Relaxed structures from a DFT study of Au on In's site in In2O3 (Ia-3); on the In site with 6 O at a mean 2.18 Å

They can include metastable forms, forms that only their symmetry keeps from distorting, and reference structures, such as a clean host or a free molecule. Many lattices were held, and may come from another functional. Learned potentials proposed many of the starting structures, and made any amorphous part.

A supercell with the defect (1 Au, 63 In and 96 O atoms, charge +1, net moment 1 μB), relaxed in HSE06:
160
Lattice="0 -10.157 -10.157 0 -10.157 10.157 -10.157 0 10.157" pbc="T T T"
In -2.198 -10.156 -7.613
In -0.005 -7.614 -7.271
O -0.972 -11.578 -6.421
O -1.421 -8.809 -6.048
In -2.535 -12.355 -5.075
In -5.074 -10.157 -5.07
In 0 -10.157 -5.078
O -1.413 -13.902 -4.116
O -3.654 -8.811 -4.107
O -4.103 -11.579 -3.734
O -1.341 -11.13 -3.653
O -0.963 -6.474 -3.734
In -2.197 -15.231 -2.539
In -2.879 -10.158 -2.535
In -2.196 -5.075 -2.531
In -0.009 -17.76 -2.166
In -5.079 -12.693 -2.198
O -3.739 -14.264 -1.427
O -6.43 -11.125 -1.424
O -1.34 -9.18 -1.41
O -0.968 -13.818 -1.35
O -4.101 -8.737 -1.338
O -0.971 -3.644 -1.342
O -1.428 -16.583 -0.966
O -3.663 -11.5 -0.969
O -1.418 -6.42 -0.966
In 0 -15.236 0
In -2.543 -13.047 -0.01
In -7.62 -12.353 -0.004
In -5.078 -10.157 0
In -2.537 -7.961 0.004
In -5.076 -5.079 0.005
In 0 -5.078 0
In -2.541 -2.884 0.008
In -0.008 -0.003 0.007
O -1.409 -11.508 0.945
O -3.667 -16.583 0.969
O -6.494 -8.814 0.969
O -3.656 -6.427 0.977
O -1.421 -1.348 0.975
O -0.981 -18.892 1.341
O -4.111 -13.816 1.338
O -6.056 -11.577 1.339
O -4.101 -3.662 1.347
O -1.348 -14.272 1.412
O -8.817 -11.134 1.41
O -3.727 -9.189 1.424
O -0.972 -8.749 1.382
O -6.418 -6.05 1.427
O -1.341 -4.123 1.433
In -5.078 -7.621 2.199
In -0.003 -2.546 2.2
In -2.892 -15.244 2.53
In -7.278 -10.156 2.535
In -2.201 -10.193 2.509
In -2.881 -5.093 2.544
In -5.095 -12.704 2.872
In -5.067 -2.547 2.885
O -3.75 -11.126 3.645
O -4.121 -16.67 3.735
O -1.351 -16.196 3.661
O -6.431 -14.271 3.659
O -9.194 -13.84 3.734
O -1.025 -11.628 3.685
O -8.816 -9.184 3.653
O -6.054 -8.735 3.734
O -4.097 -6.514 3.746
O -1.348 -6.118 3.666
O -6.42 -4.108 3.652
O -3.742 -0.97 3.661
O -3.669 -13.902 4.096
O -6.502 -11.503 4.107
O -8.744 -6.412 4.116
O -3.649 -3.744 4.11
O -1.326 -8.91 4.183
In -2.561 -12.365 5.044
In -7.624 -2.88 5.05
In -2.538 -17.426 5.078
In -5.078 -15.235 5.078
In -0.008 -15.22 5.073
In -7.619 -13.045 5.079
In -5.083 -10.157 5.07
Au 0 -10.157 5.079
In -7.622 -7.959 5.076
In -2.533 -7.277 5.107
In -5.078 -5.078 5.079
O -8.736 -11.505 6.048
O -3.653 -8.81 6.033
O -6.507 -6.413 6.047
O -6.488 -16.569 6.062
O -1.427 -13.855 6.061
O -6.036 -13.801 6.421
O -4.054 -11.568 6.425
O -1.285 -11.045 6.372
O -9.185 -8.736 6.422
O -0.968 -6.506 6.427
O -6.06 -3.643 6.411
O -6.407 -19.345 6.512
O -3.727 -16.2 6.498
O -8.805 -14.275 6.496
O -6.415 -9.187 6.496
O -3.737 -6.049 6.505
O -8.809 -4.039 6.491
In -5.062 -17.767 7.285
In -10.152 -12.699 7.271
In -0.013 -12.69 7.271
In -5.089 -7.61 7.272
In -7.264 -15.227 7.627
In -7.959 -10.158 7.613
In -2.887 -10.127 7.607
In -7.276 -5.064 7.613
In -5.064 -12.692 7.962
In -10.154 -7.611 7.958
O -8.809 -16.2 8.745
O -3.731 -14.262 8.742
O -6.411 -11.124 8.733
O -1.346 -9.201 8.724
O -8.816 -6.034 8.724
O -6.046 -16.655 8.819
O -9.176 -11.579 8.816
O -4.111 -8.728 8.807
O -6.056 -6.495 8.81
O -9.185 -1.408 8.776
O -8.748 -18.963 9.212
O -6.489 -13.888 9.188
O -3.641 -11.49 9.176
O -8.735 -8.809 9.182
O -6.501 -3.73 9.18
In -10.149 -10.154 10.15
In -7.616 -7.273 10.149
In -7.613 -17.424 10.167
In -7.608 -12.35 10.152
In -5.078 -10.157 10.157
In -2.549 -7.964 10.162
In -5.081 -5.078 10.153
O -8.729 -13.888 11.123
O -6.515 -8.824 11.138
O -8.739 -3.737 11.123
O -9.188 -16.653 11.507
O -6.045 -11.585 11.506
O -9.186 -6.513 11.498
O -8.811 -11.112 11.59
O -3.746 -9.19 11.581
O -6.426 -6.052 11.572
In -10.148 -12.711 12.323
In -5.093 -7.622 12.352
In -7.96 -15.24 12.696
In -7.27 -10.187 12.707
In -7.962 -5.082 12.689
In -10.144 -7.624 13.043
O -9.189 -13.808 13.887
O -8.872 -9.269 13.942
O -6.103 -8.746 13.889
O -6.504 -11.504 14.281
O -8.73 -6.459 14.253
In -10.149 -5.094 15.241
In -7.596 -7.949 15.27
O -8.831 -11.404 16.131
O -9.132 -8.686 16.629
In -7.957 -10.121 17.805
